Computed values

CuAgLa2(110) (P4/mmm, no. 123), film thickness 5.2 Å
functional: DFT (PBEsol)
computed E_gap: 0.0 eV

HgZn3SSe3 (Cm), (010) surface, 8.0 Å film
functional: PET-MAD-S 1.6 (machine-learned potential)
specific surface energy: 0.4 J m⁻²

Cd4Mg2Se3Te3 (Cm, no. 8), neutral cadmium monovacancy (site 1 of 4), 36-atom supercell, referenced to the pure elements
functional: DFT (PBEsol)
defect formation enthalpy ΔH_f: 2.8 eV

InHg2AgSeS3 (Cm, no. 8)
functional: mBEEF
AgHg2InS4–AgHg2InSe4 mixing energy (I-42m endmembers as reference): 2.420 meV atom⁻¹

2H-NiBaO3 (P6_3/mmc, no. 194), zinc at the nickel position, 1 of 6 replaced
functional: HSE06 hybrid DFT
ΔE_sub: 2.7 eV

4Hb-TaSe2, iron at the tantalum position (site 2 of 2), 1 of 12 replaced
functional: rVV10
ΔE_sub: 1.4 eV

Ta2MoGa (P4/mmm), (110) surface, 7.0 Å film
functional: r2SCAN meta-GGA
workfunction: 5.0 eV

La8As3P3N (R-3m), neutral P vacancy, 30-atom cell, from the pure elements
functional: HSE06 hybrid DFT
remark: doubtful: it includes the strain energy of another functional's geometry
defect formation enthalpy ΔH_f: 3.7 eV

Al3In3As4Sb2 (Cm, no. 8), neutral interstitial oxygen, supercell size: 36 atoms
functional: M05
computed width of the largest electronic gap close to E_F: 1.542 eV
computed occupied-unoccupied gap: 1.542 eV

AgRaLiAs2 (I-4m2, no. 119)
functional: PET-MAD-S 1.6 (machine-learned potential)
heat of formation: -0.8 eV per atom

NiAg2Al4 (I4mm)
functional: v2-sregTM
density of electronic states g(E) within roughly 0.2 eV on either side of the Fermi level: 0.400 states/eV per atom

ReO3-type ZrCaF6
functional: HISS
computed E_gap: 10.5 eV

Al5AgTi4(110) (P4/mmm, no. 123), film thickness 6.0 Å
functional: r2SCAN meta-GGA
mean NN distance: 2.770 Å
film thickness measured between the outermost atomic centers: 4.304 Å
minimum interatomic distance: 2.740 Å

LaGa3 (C2/m), (001) surface, 20.8 Å film
functional: DFT (PBEsol)
workfunction: 3.9 eV

AuCu2Zn (Pmm2), Ag substituting for Zn, 1 in 8
functional: r2SCAN meta-GGA
ΔE_sub: 0.5 eV

In5Co2Zr2Hf2 (P2/m, no. 10), neutral zirconium interstitial, 33-atom supercell, referenced to the pure elements
functional: r²SCAN+rVV10
remark: doubtful: it includes the strain energy of another functional's geometry
defect formation enthalpy ΔH_f: 2.6 eV

Sn2CdMgK4 (P-6m2, no. 187)
functional: HSE06 hybrid DFT
computed occupied-unoccupied gap: 0.000 eV

AuPdCa2 (Fm-3m, no. 225)
functional: DFT (PBEsol)
density of electronic states g(E) within roughly 0.2 eV on either side of the Fermi level: 0.467 states/eV per atom
average Fermi velocity: 6.876 10⁵ m/s

In2Ba4O (I4_1/amd, no. 141), silicon at the indium position, 1 of 8 replaced
functional: PET-OMAD-S (machine-learned potential)
ΔE_sub: 0.4 eV

Y4N2STe2(110) (C2/m, no. 12), film thickness 11.1 Å
functional: HSEsol+SOC
ionization energy: 5.2 eV

MoAs (P3m1), Bi substituting for As, 1 in 18
functional: r2SCAN meta-GGA
length of lattice vector a: 3.369 Å
unit-cell parameter c: 3.347 Å
mean dopant-site bond length (CN = 6): 2.699 Å
relative change in mean atomic volume: 1.868 %

Ba2In3Bi2, (100) film, about 12 Å thick (on the ordered crystal's own axes)
functional: BEEF-vdW
workfunction: 3.5 eV

HfLa2MgO6(11-20) (R-3, no. 148), film thickness 8.6 Å
functional: DFT (PBEsol)
ionization energy: 5.8 eV

MgLa2Pt3Sn4 (C222), Bi substituting for Sn (site 3 of 3), 1 in 12
functional: DFT (PBEsol)
density of electronic states g(E) within roughly 0.4 eV on either side of the Fermi level: 0.381 states/eV per atom